Q: What does r2SCAN+U give for Hf2MoO6 [No. 2]?
A: The depth of the other spin channel's band edge below the valence band maximum is 1.42 eV and the width of the fully spin-polarized energy window above the CBM is 0.76 eV.

Q: What does r2SCAN+U+rVV10 give for MoO15P5 [No. 11]?
A: The depth of the other spin channel's band edge below the valence band maximum is 0.00 eV and the width of the fully spin-polarized energy window above the CBM is 1.51 eV.

Task: estimate the r2SCAN+rVV10 result for C17H14CoN2O4 [No. 2].
Answer: depth of the other spin channel's band edge below the valence band maximum 0.52 eV and width of the fully spin-polarized energy window above the CBM 0.04 eV

Task: estimate the r²SCAN result for EuF6Fr3 [No. 166].
Answer: depth of the other spin channel's band edge below the valence band maximum 1.69 eV and width of the fully spin-polarized energy window above the CBM 3.27 eV

Q: What does r2SCAN+U give for CrKO4Sr [No. 62]?
A: The depth of the other spin channel's band edge below the valence band maximum is 2.41 eV and the width of the fully spin-polarized energy window above the CBM is 0.86 eV.

Q: What does r2SCAN+U give for CrF6Rb2 [No. 225]?
A: The depth of the other spin channel's band edge below the valence band maximum is 1.60 eV and the width of the fully spin-polarized energy window above the CBM is 1.47 eV.

Q: What does r2SCAN+rVV10 give for C6H26As2Mn3N8S6 [No. 2]?
A: The depth of the other spin channel's band edge below the valence band maximum is 0.44 eV and the width of the fully spin-polarized energy window above the CBM is 0.02 eV.

Q: What does r2SCAN+rVV10 give for C4H5GdN2O7S [No. 14]?
A: The depth of the other spin channel's band edge below the valence band maximum is 0.01 eV and the width of the fully spin-polarized energy window above the CBM is 0.09 eV.